First-principles data

- Mg2Mo3O8 (P63mc), Cd substituting for Mo, 1 in 6: HSE06 (remark: doubtful: this method may have relaxed the cell to another structure than the given one) ΔE_sub 3.50 eV
- cesium chromium triiodide (Pbcn), chlorine incorporated on the iodine sublattice (Cl_I) (site 1 of 2), 1 in 24: r2SCAN total magnetization of the cell 32 μB, maximum local spin moment 3.838 μB
- In3CuAl3Ge2 (P-62m): r2SCAN calculated bandgap 0.00 eV
- SrNbO3 (Pnma), (001) slab, 11.3 Å film: r²SCAN+D3(BJ)-ATM DOS within ~0.2 eV of E_F 0.405 states/eV per atom